## galena (PbS), point defect Bi_S
DFT-HSE06 results
closest bismuth–sulfur distance, charge state +3: 2.56 angstrom
Bi displacement from the ideal lattice site, charge state +3: 1.89 angstrom
closest bismuth–lead distance, charge state -1: 3.05 angstrom
Bi displacement from the ideal lattice site, charge state -1: 0.01 angstrom

## a bilayer of GaSe-type GaInS2 (S-Ga-In-S from the bottom) on PtSe2 in AbC BaaB stacking, sites lettered from the bottom, anions in capitals, strained to a common lattice
r2SCAN+rVV10 results
remark: not checked against measurements
energy relative to AbC AccA stacking: -2.48 meV per unit cell
interlayer distance between facing atomic planes: 3.106 angstrom
potential step (top vacuum minus bottom vacuum): -358.5 mV
interlayer C-mode frequency (rigid-layer approximation): 15.4 cm^-1
ω_LBM (rigid layers): 26.1 cm^-1
2D electron density lost by the bottom layer to the top layer: -1.29 ×10¹² cm⁻²

## a-InGaZnO4 obtained at a quenching rate of 3 K ps⁻¹, O atom (bonded to 2 In, 1 Ga and 1 Zn; to 2 In and 1 Ga without the defect; 2.90 Å from the defect) at an O vacancy (charge 0; the missing O was bonded to 2 In and 2 Zn; nearest metals In at 1.9 Å, In at 1.9 Å, Zn at 2.2 Å, Zn at 2.3 Å and Ga at 3.4 Å)
LAK on r2SCAN geometries results
remark: such values missed their lab check; a learned potential made the glass; the sign means little, as η is near 1
nuclear quadrupole coupling constant C_Q of ¹⁷O: -2.65 MHz

## initially clean Ru(10-10) after adsorption of 4.4 S atoms per nm², A = 0.92 nm² per surface cell
r2SCAN+rVV10 results
remark: r2SCAN+rVV10's magnetism here may be an artefact
mean QTAIM (Bader) atomic charge of added S bonded to 4 Ru: -0.54 e
d_S-Ru (avg.), added S bound to 4 Ru: 2.374 angstrom